Task: estimate the GGA-PBE result for a sheet of Sn2SSe (+3.2% uniaxial strain in its plane, at right angles to a shortest lattice vector).
Answer: in-plane lateral strain -1.191 %

Q: What does GGA-PBEsol give for a sheet of Al4TeSe2S (+1% uniaxial strain in its plane, at right angles to a shortest lattice vector)?
A: The in-plane lateral strain is -0.224 %.

Task: estimate the GGA-PBEsol result for a 2D sheet of hafnium niobium selenide HfNbSe₄ (uniaxially strained in-plane by +0.5%, normal to a shortest lattice vector).
Answer: in-plane lateral strain -0.086 %

Q: What does r²SCAN give for a sheet of AlSe (+1.5% uniaxial strain along a shortest lattice vector)?
A: The in-plane lateral strain is -0.120 %.

Task: estimate the GGA-PBEsol result for a sheet of WMoSe3Te (-1.5% uniaxial strain along a shortest lattice vector).
Answer: in-plane lateral strain 0.267 %

Task: estimate the GGA-PBE result for a sheet of VReS4 (+4.5% uniaxial strain along a shortest lattice vector).
Answer: in-plane lateral strain -1.147 %

Q: What does GGA-PBEsol give for a 2D sheet of tantalum tungsten sulfide TaWS₄ (uniaxially strained in-plane by -0.75%, normal to a shortest lattice vector)?
A: The in-plane lateral strain is 0.193 %.

Task: estimate the GGA-PBEsol result for a 2D sheet of hafnium zirconium titanium sulfide Hf₂ZrTi₂S₁₀ (uniaxially strained in-plane by -1%, normal to a shortest lattice vector).
Answer: in-plane lateral strain 0.199 %